DFT results

Compound & Space group & System & Method & Result \\
\hline
Hf$_{2}$Si$_{2}$PI & P4mm, #99 & neutral missing Si atom (VSi), 24 atoms/cell & PBE & density of states within about 0.4 eV of the Fermi level 0.315 states/eV per atom \\
ordered Hf$_{0.5}$Zr$_{0.5}$ & P$\bar{6}$m2, #187 & - & PBEsol & lattice constant a 3.168 Å; lattice constant c 5.064 Å; density 10.18 g/cm³; mean distance to the nearest neighbour 3.123 Å; mean distance from Zr to its 12 nearest neighbours 3.145 Å \\